Computed values

CoNi2RuSi8 in Cmmm, +2.25% (001) biaxial strain, out-of-plane dimension fixed | DFT (PBE) | mean NN distance: 2.380 Å | distance from silicon to the closest atom in its first coordination shell: 2.370 Å | maximum first-shell bond length around silicon: 3.022 Å
AuIn2 in P-3m1, cell parameters taken from CuIn2 | DFT (PBEsol) | mean NN distance: 2.763 Å | average nearest-neighbor distance at the 6-coordinate Au site: 2.763 Å
MnSnW in P63/mmc, cell parameters taken from MnFeSn | DFT (PBEsol) | mean NN distance: 2.540 Å | average nearest-neighbor distance at the 11-coordinate W site: 2.697 Å
SnSiO4 in Cmmm, on the lattice of SnGeO4 | r2SCAN meta-GGA | mean NN distance: 1.890 Å | average nearest-neighbor distance at the 6-coordinate Si site: 1.880 Å
cubic perovskite AgF3Mg in Pm-3m, cell parameters taken from NaMgF3 | DFT (PBEsol) | mean NN distance: 2.117 Å | average nearest-neighbor distance at the 12-coordinate Ag site: 2.765 Å
Al2CaO6Zr in P4/mmm, cell parameters taken from SrAl2ZrO6 | DFT (PBEsol) | mean NN distance: 1.978 Å | average nearest-neighbor distance at the 12-coordinate Ca site: 2.703 Å
SnBi2Te4, sheet | DFT (PBE) | mean NN distance: 3.128 Å | distance between the outermost atomic planes: 11.30 Å | lattice constant a: 4.457 Å | average nearest-neighbor distance at the 6-coordinate Bi site: 3.192 Å
ordered In0.125Ga0.875Se in P3m1, [1-100], [0001] shear strain component = +1.2% | r2SCAN+D3(BJ) | mean NN distance: 2.469 Å | distance from indium to the closest atom in its first coordination shell: 2.592 Å | maximum first-shell bond length around indium: 2.607 Å
ordered Zr1.5Ti0.5O3Te in Pm, cell parameters taken from Zr3TiO6Se2 | r2SCAN meta-GGA | mean NN distance: 2.111 Å | mean first-shell distance at the Te site: 2.798 Å
ordered InAl0.5Ga0.5O3 in Cm, +4.5% (100) biaxial strain, out-of-plane dimension fixed | DFT (PBEsol) | mean NN distance: 1.954 Å | distance from gallium to the closest atom in its first coordination shell: 1.898 Å | maximum first-shell bond length around gallium: 1.923 Å
ordered Sn0.5Ge0.5O2 in Cmmm, [001] axis strained by +3%, remaining dimensions unchanged | DFT (PBE) | mean NN distance: 1.971 Å | distance from tin to the closest atom in its first coordination shell: 2.083 Å | maximum first-shell bond length around tin: 2.107 Å
ordered ZrS0.25Se1.75, 2D slab, +3% equibiaxial in-plane strain | DFT (PBE) | mean NN distance: 2.690 Å | distance between the outermost atomic planes: 3.109 Å | distance from sulfur to the closest atom in its first coordination shell: 2.587 Å | maximum first-shell bond length around sulfur: 2.594 Å
CoMo2RuTa4 in R-3m, +2% (0001) biaxial strain, out-of-plane dimension fixed | DFT (PBEsol) | mean NN distance: 2.701 Å | distance from cobalt to the closest atom in its first coordination shell: 2.698 Å | maximum first-shell bond length around cobalt: 2.768 Å
CuNaO in I4/mmm, -3.6% (001) biaxial strain, out-of-plane dimension fixed | DFT (PBE) | mean NN distance: 1.982 Å | distance from sodium to the closest atom in its first coordination shell: 2.299 Å | maximum first-shell bond length around sodium: 2.381 Å
HfN3Nb2 in I4/mmm, cell parameters taken from HfZr2N3 | DFT (PBE) (remark: doubtful) | mean NN distance: 2.221 Å
CdFeNiZn in Pmm2, +2.4% (001) biaxial strain, out-of-plane dimension fixed | DFT (PBE) | mean NN distance: 2.654 Å | distance from nickel to the closest atom in its first coordination shell: 2.567 Å | maximum first-shell bond length around nickel: 2.988 Å
AuIn4Pt in R-3m, +2.25% (0001) biaxial strain, out-of-plane dimension fixed | DFT (PBEsol) | mean NN distance: 2.789 Å | distance from platinum to the closest atom in its first coordination shell: 2.746 Å | maximum first-shell bond length around platinum: 2.817 Å
AsFeOsSb3 in Pm, [010] axis strained by +3%, remaining dimensions unchanged | DFT (PBEsol) | mean NN distance: 2.489 Å | distance from arsenic to the closest atom in its first coordination shell: 2.388 Å | maximum first-shell bond length around arsenic: 2.799 Å
ordered Cd0.5Zn0.5S0.5Se0.5 in Cm, cell parameters taken from CdMnSSe | DFT (PBEsol) | mean NN distance: 2.418 Å | average nearest-neighbor distance at the 4-coordinate Zn site: 2.449 Å
Cd3Pb2S4Se in Imm2, cell parameters taken from Pb2Zn3S4Se | DFT (PBEsol) | mean NN distance: 2.502 Å | average nearest-neighbor distance at the 4-coordinate Cd site: 2.431 Å
ordered SnS0.75Se1.25 in Cm, -4.5% (010) biaxial strain, out-of-plane dimension fixed | rev-vdW-DF2 | mean NN distance: 2.608 Å | distance from sulfur to the closest atom in its first coordination shell: 2.555 Å | maximum first-shell bond length around sulfur: 2.627 Å
BaIn2 in P4/nmm, [110] axis strained by -4.5%, remaining dimensions unchanged | DFT (PBEsol) | mean NN distance: 3.168 Å | distance from indium to the closest atom in its first coordination shell: 3.033 Å | maximum first-shell bond length around indium: 3.033 Å
chromium diselenide, 2D slab, cell parameters taken from VSe2 | DFT (PBEsol) | mean NN distance: 2.440 Å | distance between the outermost atomic planes: 3.092 Å | average nearest-neighbor distance at the 6-coordinate Cr site: 2.440 Å
ordered Mg0.5Zn0.5O in P3m1, [0001] axis strained by +1.5%, remaining dimensions unchanged | DFT (PBEsol) | mean NN distance: 1.982 Å | distance from magnesium to the closest atom in its first coordination shell: 1.971 Å | maximum first-shell bond length around magnesium: 2.001 Å
iron in I4/mmm, [110], [001] shear strain component = +2.25% | DFT (PBE) | mean NN distance: 2.430 Å | distance from iron to the closest atom in its first coordination shell: 2.430 Å | maximum first-shell bond length around iron: 2.553 Å
TaNbTe4 in P-6m2, +2% biaxial strain in the (0001) plane, other dimensions held | rev-vdW-DF2 | mean NN distance: 2.820 Å | distance from tantalum to the closest atom in its first coordination shell: 2.819 Å | maximum first-shell bond length around tantalum: 2.819 Å
Ga2S2Se in P-3m1, at 1 GPa | PBE+D3(BJ) (remark: doubtful) | mean NN distance: 2.326 Å | distance from gallium to the closest atom in its first coordination shell: 2.308 Å
KLiSe2 in P63/mmc, on the lattice of KLiS2 | DFT (PBEsol) | mean NN distance: 2.619 Å | mean first-shell distance at the Se site: 2.358 Å
CrNbN2 in P4/mmm, +1.6% uniaxial strain along [001], other dimensions held | DFT (PBEsol) | mean NN distance: 2.140 Å | distance from nitrogen to the closest atom in its first coordination shell: 2.140 Å | maximum first-shell bond length around nitrogen: 2.143 Å
C3Hf2NZr2 in R-3m, +1% (0001) biaxial strain, out-of-plane dimension fixed | r2SCAN meta-GGA | mean NN distance: 2.303 Å | distance from nitrogen to the closest atom in its first coordination shell: 2.355 Å | maximum first-shell bond length around nitrogen: 2.355 Å
Ge2SiN4 in P21/m, +3% biaxial strain in the (001) plane, other dimensions held | DFT-LDA | mean NN distance: 1.799 Å | distance from nitrogen to the closest atom in its first coordination shell: 1.742 Å | maximum first-shell bond length around nitrogen: 1.877 Å
lanthanum monoselenide in Fm-3m, cell parameters taken from LaTe | DFT (PBE) | mean NN distance: 3.240 Å | average nearest-neighbor distance at the 6-coordinate Se site: 3.240 Å